First-principles data

Lu2O3 (space group Ia-3), neutral O vacancy, O-rich / r²SCAN / formation energy E$_{f}$: 7.0 eV
dihafnium nitride (space group Pnnm), (110) slab, top layer Hf, then Hf and 2 N / r²SCAN / direction-averaged surface stress (tensile positive): 1.5 N/m
Rb$_{8}$ZrMo$_{6}$O$_{24}$ (space group C2/m), (11$\bar{1}$) slab, top layer half a layer of O, then O, from the bulk band edges / r²SCAN / EA: 1.8 eV
Zn0.25Fe0.75V2O4 (space group I41/a), random alloy / r2SCAN+U / average Zn–O bond length: 1.98 Å / average Fe–O bond length: 2.01 Å
beta-Ga2O3 (space group C2/m), In on Ga's site next to a vacancy of Ga / HSE (remark: In_Ga–v_Ga(+1) can rearrange into a lower defect; In_Ga–v_Ga can rearrange into a lower defect; the host may rearrange around In_Ga–v_Ga(+1)) / trap level E$_{t}$ − E$_{v}$ (0/+): 0.76 eV / trap depth E$_{c}$ − E$_{t}$ (0/+): 3.42 eV
Zn$_{2}$Ge$_{2}$As$_{3}$P (space group C2), cerium substituting for zinc (Ce$_\text{Zn}$), in the growth regime where the defect forms most readily / r2SCAN with HSE06 band edges / energy of formation for net charge +2 with the electron chemical potential at the VBM: 2.41 eV / energy of formation for net charge +1 with the electron chemical potential at the VBM: 2.30 eV
YPd$_{5}$Ga$_{2}$ (space group I4/mmm), (001) slab, top layer Ga, then 2 Pd / r²SCAN / work function φ: 4.4 eV
magnesium sulfate (space group Cmcm), scandium substituting for magnesium (Sc$_\text{Mg}$) / HSE / trap level E$_{t}$ − E$_{v}$ (0/+): 5.30 eV / trap depth E$_{c}$ − E$_{t}$ (0/+): 2.49 eV / trap level E$_{t}$ − E$_{v}$ (−/0): 5.56 eV / trap depth E$_{c}$ − E$_{t}$ (−/0): 2.23 eV / trap level E$_{t}$ − E$_{v}$ (3−/−): 7.32 eV / trap depth E$_{c}$ − E$_{t}$ (3−/−): 0.47 eV
Y3CuSiS7 (space group P63), P on Si's site, in the growth that favours it most / r2SCAN with HSE06 band edges (remark: further charges may be stable) / energy of formation for net charge +1 with the electron chemical potential at the VBM: -1.05 eV / energy of formation for net charge -1 with the electron chemical potential at the VBM: 3.42 eV / energy of formation for net charge -2 with the electron chemical potential at the VBM: 6.19 eV / energy of formation for net charge -3 with the electron chemical potential at the VBM: 8.69 eV
CdBeTe$_{2}$ (space group I$\bar{4}$2d), iodine substituting for tellurium (I$_\text{Te}$) / HSE / trap level E$_{t}$ − E$_{v}$ (−/+): 2.21 eV / trap depth E$_{c}$ − E$_{t}$ (−/+): 0.52 eV
C$_{17}$H$_{17}$ClN$_{2}$O$_{3}$ (space group P$\bar{1}$), chlorine-site vacancy (V$_\text{Cl}$), host decomposition products as atomic reservoirs / r2SCAN+rVV10 with HSE06 band edges (remark: Its formation energy is below zero at every Fermi level, so either the crystal takes up this defect in bulk, or a competing phase that would limit it isn't listed) / energy of formation for net charge +1 with the electron chemical potential at the VBM: 0.34 eV / energy of formation for net charge 0 with the electron chemical potential at the VBM: -0.62 eV / energy of formation for net charge -1 with the electron chemical potential at the VBM: 1.73 eV
La$_{2}$Ag$_{2}$O$_{2}$TeSe (space group P4mm), tellurium-site vacancy (V$_\text{Te}$) / r2SCAN with HSE06 band edges / trap level E$_{t}$ − E$_{v}$ (+/2+): 0.55 eV / trap depth E$_{c}$ − E$_{t}$ (+/2+): 1.49 eV / trap level E$_{t}$ − E$_{v}$ (0/+): 0.59 eV / trap depth E$_{c}$ − E$_{t}$ (0/+): 1.46 eV
Zn$_{4}$TeSe$_{3}$ (space group R3m), fluorine substituting for selenium (F$_\text{Se}$), Wyck. 3a, frac. coords. 0 0 0.56 / HSE / trap level E$_{t}$ − E$_{v}$ (−/+): 1.20 eV / trap depth E$_{c}$ − E$_{t}$ (−/+): 0.31 eV
Li3BS3 (space group Pnma), N on S's site, site 8d at 0.08 0.59 0.24 / r2SCAN with HSE06 band edges / trap level E$_{t}$ − E$_{v}$ (0/+): 0.87 eV / trap depth E$_{c}$ − E$_{t}$ (0/+): 3.27 eV / trap level E$_{t}$ − E$_{v}$ (−/0): 1.65 eV / trap depth E$_{c}$ − E$_{t}$ (−/0): 2.48 eV
SrMg$_{2}$As$_{2}$ (space group P$\bar{3}$m1), (0001) slab, top layer Mg, then As / r2SCAN+rVV10 / γ$_{surf}$: 0.8 J m-2
calcium fluoride (space group Fm$\bar{3}$m), hydrogen–vacancy complex (H$_\text{i}$–V$_\text{Ca}$) / HSE / magnetic moment (q = 0): 1 Bohr magnetons / magnetic moment (q = -1): 0 Bohr magnetons
CaPtAs (space group I4$_{1}$md), (116) slab, top layer Pt, then Ca / r²SCAN / work function φ: 4.0 eV
Pb0.867Rh0.133Se (space group Fm-3m), random alloy / r2SCAN+rVV10 (remark: The cell didn't keep the structure that is given, since its atoms moved up to 1.2 Å from their sites, so its values are those of a distorted form) / atomic volume: 27 Å^3/atom
Co0.733Rh0.267Ga (space group Pm-3m), random alloy / r²SCAN / enthalpy of mixing: 12.3 meV/atom / regular solution parameter Ω: 0.126 eV per shared site / crystallographic density D$_{x}$: 9.52 g cm⁻³ / deviation from Vegard's law, (V − V$_{Vegard}$)/V$_{Vegard}$: 0.9 %
orthorhombic calcium hydride, magnesium substituting for calcium (Mg$_\text{Ca}$), in the growth regime where the defect forms most readily / r2SCAN with HSE06 band edges / defect formation energy E^f for a mid-gap Fermi level: 0.99 eV
La$_{2}$Sb (space group I4/mmm), (101) slab, top layer La, then La and Sb and, on the other side, top layer La, then Sb / r2SCAN+rVV10 / mean surface energy γ: 1.07 J m-2 / isotropic part of the mean tensile surface stress: 1.2 N/m
TbAl2 (space group Fd-3m), (100) surface, ending in half a plane of Tb over 2 Al / r²SCAN / outward relaxation of surface Tb atoms relative to the slab center: -0.07 Å
diamond cubic Si (space group Fd-3m), interstitial Ag / DD-RSH-CAM / trap level E$_{t}$ − E$_{v}$ (0/+): 1.06 eV / trap depth E$_{c}$ − E$_{t}$ (0/+): 0.03 eV
DyZnPO (space group R$\bar{3}$m), (0001) slab, top layer Zn, then P, from the bulk band edges / r²SCAN (remark: 4f levels left out) / EA: 2.9 eV
delafossite silver aluminate (space group R$\bar{3}$m), interstitial oxygen (O$_\text{i}$) / r2SCAN with HSE06 band edges (remark: further charges may be stable) / no. of unpaired e⁻ (charge 0): 0.00 / no. of unpaired e⁻ (charge -1): 1 / no. of unpaired e⁻ (charge -2): 0.00
lutetium tantalate (space group I4$_{1}$/a), (101) slab, top layer O, then Lu, from the bulk band edges / HSE / EA: 0.7 eV
Sr$_{2}$Bi$_{2}$O$_{7}$ (space group Imma), interstitial oxygen (O$_\text{i}$) / r2SCAN with HSE06 band edges / ZPL energy for hole capture by the 0 charge state: 1.03 eV / lattice relaxation energy for hole capture by the 0 charge state: 0.55 eV / mean phonon energy ħω for hole capture at q = 0: 29 meV / Huang–Rhys factor S (lower bound, hole capture, q = 0): 19.2 / classical barrier ΔE$_{b}$ for non-radiative hole capture in the 0 charge state: 0.10 eV / free-to-bound emission peak (radiative hole capture, initial q = 0): 0.48 eV
KPrF$_{4}$ (space group Pnma), (100) slab, top layer half a layer of F, then 2 F and F / r²SCAN / outward relaxation of surface F atoms relative to the slab center: -0.17 Å
MgSiTeO6 (space group P-31c), (0001) surface, ending in half a plane of Mg over 3 O, from the bulk band edges / r²SCAN / E$_{vac}$ − E$_{VBM}$: 6.8 eV
BiVO4 (space group Pbcn), (001) surface, ending in O over O and BiV / r²SCAN / γ$_{surf}$: 0.5 J m-2
Ba$_{3}$As$_{2}$P$_{4}$O$_{16}$ (space group C2/c), tin substituting for arsenic (Sn$_\text{As}$), in the growth regime where the defect forms most readily / r2SCAN with HSE06 band edges (remark: further charges may be stable) / defect formation energy E^f for a mid-gap Fermi level: 1.23 eV
Cu$_{2}$BeSiTe$_{4}$ (space group I$\bar{4}$2m), (001) slab, top layer half a layer of Cu, then 2 Te, from the bulk band edges / r2SCAN+rVV10 / E$_{vac}$ − E$_{VBM}$: 4.3 eV